Calculated properties

HfNbCSn [P-3m1], neutral Hf-site vacancy (V_Hf), 32-atom simulation cell | optB88-vdW | average DOS within approximately ±0.4 eV of the Fermi level 0.390 states/eV per atom
Ca4Al3Si [Pmm2], neutral Ca-site vacancy (V_Ca) (next to 3 Al and 4 Si), 32-atom simulation cell | hybrid DFT (HSE06) | average DOS within approximately ±0.4 eV of the Fermi level 0.466 states/eV per atom
TlTe [C2/c], Cd substituting for Tl, 1 in 16 | HISS (remark: doubtful) | average DOS within approximately ±0.4 eV of the Fermi level 0.118 states/eV per atom
RhZnSn [F-43m], neutral Rh-on-Zn antisite, 24-atom cell | DFT (PBEsol) | average DOS within approximately ±0.4 eV of the Fermi level 0.556 states/eV per atom
La2IrAu3Ga4 [P-4m2], neutral Ga-site vacancy (V_Ga) (site 1 of 3), 30-atom simulation cell | BEEF-vdW | average DOS within approximately ±0.4 eV of the Fermi level 0.626 states/eV per atom
Ga8TaTe7 [P-3m1], far pair | SCAN+rVV10 | average DOS within approximately ±0.4 eV of the Fermi level 0.229 states/eV per atom
Zr2S [P63/mmc] | AM05 | average DOS within approximately ±0.4 eV of the Fermi level 0.588 states/eV per atom
Zr2AuAl2 [C2/m], Pd at the Au position (Pd_Au), 8.33% Pd substitution | mBEEF | average DOS within approximately ±0.4 eV of the Fermi level 0.613 states/eV per atom
Pd2SeS3 [P21] | DFT-LDA | average DOS within approximately ±0.4 eV of the Fermi level 0.179 states/eV per atom
Rh2MoO6 [P42/mnm] | TM | average DOS within approximately ±0.4 eV of the Fermi level 0.366 states/eV per atom
Pt5Cu [Cmmm], neutral Pt-site vacancy (V_Pt) (site 1 of 3), 36-atom simulation cell | MS-PBEl | average DOS within approximately ±0.4 eV of the Fermi level 1.093 states/eV per atom
BaZn5 [Cmcm], Ga at the Zn position (Ga_Zn) (site 2 of 3), substitution level 1/20 | DFT (PBEsol) | average DOS within approximately ±0.4 eV of the Fermi level 0.355 states/eV per atom
ScHfN2 [P63/mmc], neutral B interstitial, 32-atom cell | r2SCAN+SOC | average DOS within approximately ±0.4 eV of the Fermi level 0.223 states/eV per atom
Sc2TeS [R3m], neutral Te vacancy, 28-atom cell | DFT-LDA (remark: doubtful: the average over energy may be far from the value at the Fermi level itself, and can even change the other way) | average DOS within approximately ±0.4 eV of the Fermi level 0.515 states/eV per atom
CuFeCoGe2 [Pmma], Li at the Cu position (Li_Cu), 12.5% Li substitution | hybrid DFT (HSE06) | average DOS within approximately ±0.4 eV of the Fermi level 0.279 states/eV per atom
Y3Rh2AuIn3 [P-62m], Cd at the In position (Cd_In), 16.7% Cd substitution | hybrid DFT (HSE06) | average DOS within approximately ±0.4 eV of the Fermi level 0.478 states/eV per atom